Simulation summary

With r2SCAN, we obtain for U<sub>4</sub>Ru<sub>7</sub>Ge<sub>6</sub> [Im-3m] a Fermi-level DOS projected onto U 6d orbitals (per eV per U atom) of 0.50, a Fermi-level DOS projected onto U 5f orbitals (per eV per U atom) of 2.62, a Fermi-level DOS projected onto Ru 4d orbitals (per eV per Ru atom) of 0.60, a Fermi-level DOS projected onto Ge 4s orbitals (per eV per Ge atom) of 0.015 and a Fermi-level DOS projected onto Ge 4p orbitals (per eV per Ge atom) of 0.25.
Calculations on LaPt<sub>3</sub>Al<sub>5</sub> [Pnma] with r2SCAN yield a Fermi-level DOS projected onto La 5d orbitals (per eV per La atom) of 0.61, a Fermi-level DOS projected onto La 4f orbitals (per eV per La atom) of 0.097, a Fermi-level DOS projected onto Pt 5d orbitals (per eV per Pt atom) of 0.16 and a Fermi-level DOS projected onto Al 3p orbitals (per eV per Al atom) of 0.30.
Calculations on Cs<sub>4</sub>Ag<sub>3</sub>CuF<sub>12</sub> [Im-3m] with r²SCAN+U yield a Fermi-level DOS projected onto Ag 4d orbitals (per eV per Ag atom) of 0.48, a Fermi-level DOS projected onto Cu 3d orbitals (per eV per Cu atom) of 0.037 and a Fermi-level DOS projected onto F 2p orbitals (per eV per F atom) of 0.081.
Calculations on Zr<sub>5</sub>Al<sub>3</sub>N [P6<sub>3</sub>/mcm] with r2SCAN yield a Fermi-level DOS projected onto Zr 4d orbitals (per eV per Zr atom) of 0.79, a Fermi-level DOS projected onto Al 3p orbitals (per eV per Al atom) of 0.36 and a Fermi-level DOS projected onto N 2p orbitals (per eV per N atom) of 0.083.
With r2SCAN, we obtain for CaGaSi [P-6m2] a Fermi-level DOS projected onto Ca 3d orbitals (per eV per Ca atom) of 0.39, a Fermi-level DOS projected onto Ga 4s orbitals (per eV per Ga atom) of 0.031, a Fermi-level DOS projected onto Ga 4p orbitals (per eV per Ga atom) of 0.22 and a Fermi-level DOS projected onto Si 3p orbitals (per eV per Si atom) of 0.15.
With r2SCAN, we obtain for SrAuZn<sub>2</sub>Al [Imm2] a Fermi-level DOS projected onto Sr 4d orbitals (per eV per Sr atom) of 0.78, a Fermi-level DOS projected onto Au 5d orbitals (per eV per Au atom) of 0.089, a Fermi-level DOS projected onto Zn 3d orbitals (per eV per Zn atom) of 0.010 and a Fermi-level DOS projected onto Al 3p orbitals (per eV per Al atom) of 0.67.
With r2SCAN, we obtain for MgVSn<sub>4</sub> [I4/mcm] a Fermi-level DOS projected onto V 3d orbitals (per eV per V atom) of 0.60, a Fermi-level DOS projected onto Sn 5s orbitals (per eV per Sn atom) of 0.037 and a Fermi-level DOS projected onto Sn 5p orbitals (per eV per Sn atom) of 0.36.
Calculations on Ba<sub>3</sub>Ag<sub>2</sub>Si<sub>2</sub> [C2/m] with r2SCAN yield a Fermi-level DOS projected onto Ba 5d orbitals (per eV per Ba atom) of 0.62, a Fermi-level DOS projected onto Ag 4d orbitals (per eV per Ag atom) of 0.050 and a Fermi-level DOS projected onto Si 3p orbitals (per eV per Si atom) of 0.93.
With r2SCAN, we obtain for V<sub>7</sub>As<sub>4</sub> [C2/m] a Fermi-level DOS projected onto V 3d orbitals (per eV per V atom) of 0.92, a Fermi-level DOS projected onto As 4s orbitals (per eV per As atom) of 0.011 and a Fermi-level DOS projected onto As 4p orbitals (per eV per As atom) of 0.086.
With r2SCAN, we obtain for Pd<sub>6</sub>BP [R-3] a Fermi-level DOS projected onto Pd 4d orbitals (per eV per Pd atom) of 0.34, a Fermi-level DOS projected onto B 2p orbitals (per eV per B atom) of 0.28 and a Fermi-level DOS projected onto P 3p orbitals (per eV per P atom) of 0.73.
With r2SCAN, we obtain for Hf6Ni2N [C2/m] a Fermi-level DOS projected onto Hf 5d orbitals (per eV per Hf atom) of 0.76, a Fermi-level DOS projected onto Ni 3d orbitals (per eV per Ni atom) of 0.39 and a Fermi-level DOS projected onto N 2p orbitals (per eV per N atom) of 0.051.
Calculations on Ag<sub>3</sub>Zn [P4/mmm] with r2SCAN yield a Fermi-level DOS projected onto Ag 4d orbitals (per eV per Ag atom) of 0.040 and a Fermi-level DOS projected onto Zn 3d orbitals (per eV per Zn atom) of 0.005.